Calculated properties

formula & symmetry & system & theory & result & observed \\
\hline
BiNbLi2O6 & No. 146 & - & SevenNet-0 (machine-learned potential) & volume per atom 12.4 Å³ per atom & - \\
alpha-quartz SiO2 & No. 154 & -1.2% uniaxial strain along [0001] & PBEsol & static dielectric constant 4.7 & unstrained SiO2 (α-quartz, P3121): static permittivity = 4.6 (single crystal) \\
ordered Cd0.5Mg0.5 & No. 221 & - & PBE & density 5.248 g cm⁻³; average nearest-neighbor distance ⟨dNN⟩ 3.040 Å; unit-cell edge length a 3.510 Å; average of the 8 shortest interatomic distances from the Cd site 3.040 Å & - \\
AlGa4ScN6 & No. 8 & - & PBE & lowest Γ-point phonon frequency excluding acoustic modes (imaginary reported as negative) 145.5 1/cm; orientationally averaged electronic relative permittivity εr,∞ 5.885; directionally averaged long-wavelength refractive index 2.426 & - \\
Gd4S3Br6 & C2/c & - & PBE+U & formation energy per atom -2.28 eV per atom & - \\
CrTiO2Cl2 & No. 25 & - & r²SCAN+rVV10 & density of states within about 0.2 eV of the Fermi energy 0.433 states/eV per atom; spin polarisation in the vicinity of the Fermi level 100 %; maximum local spin moment 2.571 Bohr magnetons & - \\
TiSnS3Se & P3m1 & +0.8% biaxial strain in the (0001) plane & PBE+D3(BJ) & (0001) out-of-plane strain -0.564 % & - \\
MoSeTe & - & sheet, +0.75% uniaxial strain in its plane, at right angles to a shortest lattice vector & HSE06@PBE & computed direct gap Eg,dir 1.693 eV & - \\